InGaZnO4 in the amorphous phase, O atom (bonded to 2 In and 2 Zn; 3.58 Å from the defect) at interstitial H (charge +1; as a hydroxyl; nearest metals Ga at 2.3 Å, In at 2.7 Å, In at 2.8 Å, Ga at 2.8 Å and In at 3.0 Å) by LAK on r2SCAN geometries (remark: such values missed their lab check; a learned potential made the glass) → ¹⁷O quadrupole coupling constant (C_Q) 1.67 MHz
amorphous SiO2 with 4.1 OH/nm², reaction O-[C3H9Si]* + Hf(MeCp)2Me2 → O-Hf(MeCp)2Me* + [C3H9Si]Me (Hf(MeCp)2Me2 = dimethylbis(methylcyclopentadienyl)hafnium) at a full inhibitor layer of (dimethylamino)trimethylsilane (bound by SiMe3(NMe2) + H* → SiC3H9* + C2H7N; 2.8 per nm²), less one molecule per cell,, cell footprint 1.45 nm², gas pressure set to 10 Pa by transition-state theory on rev-vdW-DF2//r2SCAN+rVV10 (remark: not checked against measurements; a higher saddle may lie on the way; from a constrained structure, not a true saddle; one patch of a glass that a learned potential made; the slab has a lower form; with estimated vibrations) → log k (base 10, k in s⁻¹) for the surface reaction from the adsorbed state at 250 °C -21.3